CuMgPt₂ (space group P4/mmm) / DFT (r2SCAN) / imaginary dielectric function ε_2 (interband only) at 0.5 eV 33 / imaginary dielectric function ε_2 (interband only) at 0.75 eV 34 / imaginary dielectric function ε_2 (interband only) at 1 eV 27 / imaginary dielectric function ε_2 (interband only) at 1.25 eV 23 / imaginary dielectric function ε_2 (interband only) at 1.5 eV 17 / imaginary dielectric function ε_2 (interband only) at 2 eV 18
Mg₃Pt₂Zn (space group Cmmm) / DFT (r2SCAN) / 5d-projected local density of states at the Fermi level per eV per platinum atom 0.19 / 3d-projected local density of states at the Fermi level per eV per zinc atom 0.006
H₅Li₄Tc (space group I4/m) / r2SCAN shifted to the HSE06 gap / theoretical absorption threshold measured from the band-gap energy 0.35 eV / direct optical absorption onset E_onset at 10 μm⁻¹ 2.94 eV / α_dir(589 nm) 0.00 per μm / ideal PCE at 0.5 μm absorber thickness (direct transitions only) 12.1 %
BrHHg₂O₂ (space group Cmmm) / DFT (r2SCAN) / energy separation between the two highest valence bands 0.00 eV
VPtGa (space group P21/m) / DFT (r2SCAN) / magnitude of C_Q(Ga) 22.0 MHz / Ga NQR frequency ν_NQR (highest line) 11.0 MHz
Rh₂SnSr (space group P6₃/mmc) / DFT (r2SCAN) / mean Bader basin volume V_Bader of Sr 19.9 Å³ / mean Bader basin volume V_Bader of Rh 23.7 Å³ / mean Bader basin volume V_Bader of Sn 24.4 Å³
AgClF₂ (space group P1̄) / r2SCAN+rVV10 / mean atoms-in-molecules (AIM) charge on Ag 1.24 e / mean atoms-in-molecules (AIM) charge on Cl 0.02 e / mean atoms-in-molecules (AIM) charge on F -0.63 e
Ba₃C₃N₃Ru (space group P6₃/m) / DFT (r2SCAN) / bare plasma frequency ω_pl 1.48 eV / RMS Fermi velocity 2.99 ×10⁵ m/s / ρλ 67.7 ×10⁻¹⁶ Ω m² / lowest Drude plasma frequency 0.67 eV / ω_p,max 2.38 eV / electrical resistivity times electron mean free path (ρ·λ) for transport along the best axis 25.6 ×10⁻¹⁶ Ω m²
Ba3Ni2O6 (space group I4/mmm) / r2SCAN+U / logarithmic volume derivative of the magnetic moment 1.47 / inverse volume compressibility 96.5 GPa
InIr₆Sc₅ (space group Immm) / DFT (r2SCAN) (remark: metallic, and in good metals electrons carry most of the heat) / B/G 2.14 / longitudinal elastic wave velocity (v_l) 4.90 km/s / transverse speed of sound 2.63 km/s / mean acoustic wave velocity 2.94 km/s / θ_Debye 343 K / amorphous limit of the lattice thermal conductivity 0.87 W/(m·K)
Hf₂Mn₉Zr (space group R3̄m) / DFT (r2SCAN) / DOS at the Fermi level (SOC included) 0.64 per eV per atom / cohesion energy calculated with SO coupling 3.98 eV per atom
Fr₃H₅Pd (space group P4/mbm) / DFT (r2SCAN) / rigidity modulus 4.5 GPa / tensile modulus 12.2 GPa / Poisson coefficient 0.35 / density 5.83 g cm⁻³ / inverse volume compressibility 13.1 GPa / universal anisotropy index A^U 2.9
RbPSe3 (space group P3121) / r2SCAN + spin-orbit coupling / valence-band spin-splitting energy 14 meV / magnitude of the conduction-band spin splitting 0.00 meV / conduction-band spin-splitting coefficient α 0.16 eV Å
ZrAuSn2 (space group P4/mmm) / DFT (r2SCAN) / volume-normalized absorption cross section of a small nanosphere in water (400–700 nm) 14 μm²/μm³ / volume-normalized absorption cross section of a small nanosphere in water (700–1350 nm) 4.6 μm²/μm³
IrRh₂Ta (space group P4/mmm) / DFT (r2SCAN) / bare plasma frequency ω_pl 5.54 eV / RMS Fermi velocity 6.62 ×10⁵ m/s / ρλ 11.1 ×10⁻¹⁶ Ω m² / lowest Drude plasma frequency 5.45 eV / ω_p,max 5.71 eV / electrical resistivity times electron mean free path (ρ·λ) for transport along the best axis 10.5 ×10⁻¹⁶ Ω m²
Ge₃PSe₄Y₈ (space group R3̄m) / DFT (r2SCAN) / imaginary dielectric function ε_2 (interband only) at 3 eV 8.1 / imaginary dielectric function ε_2 (interband only) at 5 eV 7.2